Computed values

## t-ZrO₂ (100) slab in vacuum (P42/nmc, 8 cation layers), indexed on a 3.6 × 3.6 × 5.2 Å cell, with 1 × (3 O replaced by 2 N) on each face per 37 Å² cell
r²SCAN+rVV10 results
remark: not checked against measurements; it may have no barrier to the lower form; only metastable
surface energy (mean of both faces, relative to the crystal and free NH3 and H2O at 0 K): 3.73 J/m²
energy with respect to the bulk monoclinic (P21/c) phase and isolated NH₃ and H₂O molecules at 0 K: 1149.7 meV per cation
excess energy over the most stable geometry identified for the same slab: 9 meV per cation
absolute value of the vacuum-level discontinuity across the film: 0.00 eV